First-principles data

## Cu2CdGeS3Te in Cm, phosphorus substitutional on sulfur (P(S)) (site 1 of 2), 1-in-12 replacement
HSE results
remark: doubtful: it includes the strain energy of another functional's geometry
ΔE_sub: 1.57 eV

## AlIn3AsSb3 in Cm
MACE-MPA-0 (machine-learned potential) results
volume: 32.7 Å3/atom

## Mg3Pd2AuGa3 in P-62m, neutral Au-on-Ga antisite, 27-atom cell, from the pure elements
r2SCAN+SOC results
remark: doubtful: it includes the strain energy of another functional's geometry
formation energy: 0.05 eV

## La2LuNbO7 in Ama2
r²SCAN results
remark: doubtful: the cell and its end members may not have kept one structure
formation energy referenced to the Cmcm phases of La3NbO7 and Lu3NbO7: -18.69 meV/atom

## Fr2TlRhF6 in Fm-3m
GGA-PBEsol results
conduction-band effective mass: 0.94 m₀

## HfNb11 in Cmmm, (010) surface, 20.9 Å film
r2SCAN+SOC results
remark: doubtful: it includes the strain energy of another functional's geometry
surface energy γ: 2.23 J/m²

## Sc8Bi3AsTe4 in R-3m, P substituting for Te (site 1 of 2), 1 in 8
r2SCAN+SOC results
average DOS within approximately ±0.4 eV of the Fermi level: 0.519 states/eV per atom

## Fe4ZnGa in C2/m, (110) facet, 14.0-Å-thick slab
GGA-PBEsol results
average DOS within approximately ±0.2 eV of the Fermi level: 0.670 states/eV per atom

## HfPt2Cu in Pmmn, (100) facet, 9.1-Å-thick slab
BEEF-vdW results
remark: doubtful: it includes the strain energy of another functional's geometry
surface energy γ: 1.54 J/m²

## TiRh3 in Pm-3m, Bi substituting for Ti, 1 in 8
AM05 results
average DOS within approximately ±0.4 eV of the Fermi level: 0.887 states/eV per atom

## stannite copper cobalt germanium sulfide, gallium substitutional on germanium (Ga(Ge)), 1-in-4 replacement
r²SCAN results
remark: not the ground state; doubtful: the moment doesn't fit the electron count, so bands are partly filled on this k-mesh
total spin moment m_s of the cell: 11.78 μ_B
maximum local spin moment: 2.319 μ_B

## Zr3SiN in Cmcm, (100) surface, 5.1 Å film
HSEsol results
average DOS within approximately ±0.2 eV of the Fermi level: 0.522 states/eV per atom

## scheelite-type scandium vanadate, nickel substitutional on scandium (Ni(Sc)), 1-in-10 replacement
r2SCAN+rVV10 results
total spin moment m_s of the cell: 3 μ_B
maximum local spin moment: 1.998 μ_B

## Zr3Pt2AuAl3 in P31m, palladium substitutional on platinum (Pd(Pt)), 1-in-6 replacement
r²SCAN results
average DOS within approximately ±0.4 eV of the Fermi level: 0.487 states/eV per atom

## iron disilicide (FeSi2) in P4/mmm, gallium substitutional on silicon (Ga(Si)), 1-in-16 replacement
DFT-LDA results
remark: doubtful: it includes the strain energy of another functional's geometry
ΔE_sub: 0.29 eV

## Ge2STe in R3m, (11-20) facet, 6.0-Å-thick slab
revTPSS results
remark: doubtful: it includes the strain energy of another functional's geometry
surface energy γ: 0.34 J/m²

## HfNb2B4 in Immm
HSE results
average DOS within approximately ±0.4 eV of the Fermi level: 0.141 states/eV per atom

## CaMgLaAg in P4mm, (110) facet, 10.6-Å-thick slab
GGA-PBEsol results
surface energy γ: 0.79 J/m²

## InGa5N3As3 in P3m1, carbon substitutional on nitrogen (C(N)) (site 1 of 3), 1-in-12 replacement
r²SCAN results
ΔE_sub: 1.20 eV

## Cr8Co in I4/mmm, (110) surface, 11.9 Å film
r2SCAN+rVV10 results
remark: doubtful
work function: 4.90 eV

## CdSnGeO5 in C2/c, neutral oxygen vacancy defect (v(O)) (site 1 of 3), 32-atom supercell, elemental reference states
HSE results
remark: doubtful: it includes the strain energy of another functional's geometry
formation energy: 3.83 eV

## MgCd6ZnSe8 in P-42m, antimony substitutional on selenium (Sb(Se)) (next to 3 Cd and 1 Mg), 1-in-16 replacement
rev-vdW-DF2 results
remark: doubtful
calculated widest gap in the density of states around E_F: 0.244 eV

## In2Al3Sb5 in I-4m2
HSE results
calculated direct gap E_g,dir: 1.374 eV

## PbSnPo2 in R-3m, (11-20) facet, 9.2-Å-thick slab
MS2 results
remark: doubtful: it includes the strain energy of another functional's geometry
surface energy γ: 0.32 J/m²

## FeRh2In in Fm-3m
r²SCAN results
average DOS within approximately ±0.4 eV of the Fermi level: 0.752 states/eV per atom
spin polarization P close to the Fermi level: -59.31 %
maximum local spin moment: 3.507 μ_B

## La2InGa in Fm-3m
PET-OMat-S (machine-learned potential) results
bulk elastic modulus: 49 GPa

## Ta5Mo in Cmmm, (010) facet, 6.9-Å-thick slab
r2SCAN+rVV10+SOC results
average DOS within approximately ±0.2 eV of the Fermi level: 1.209 states/eV per atom

## Sn6SiO8 in I-4m2, tungsten substitutional on tin (W(Sn)), 1-in-12 replacement
GGA-PBEsol results
remark: doubtful: the moment doesn't fit the electron count, so bands are partly filled on this k-mesh
total spin moment m_s of the cell: 2.888 μ_B
maximum local spin moment: 0.971 μ_B

## ScAu5 in C2/m
PET-MAD-S 1.6 (machine-learned potential) results
bulk elastic modulus: 112 GPa

## ZnSe in Pmmn, (001) surface, 8.0 Å film
GGA-PBEsol results
surface energy γ: 1.07 J/m²
experiment: ZnSe (F-43m): surface energy 0.6 J/m² ((110) face, fracture energy, fracture experiments)

## MgB2S4 in I4/m, (101) facet, 12.3-Å-thick slab
r2SCAN+D3(BJ)-ATM results
EA: 3.58 eV

## Ti2Al in Pnma, (010) surface, 9.0 Å film
DFT-LDA results
work function: 4.10 eV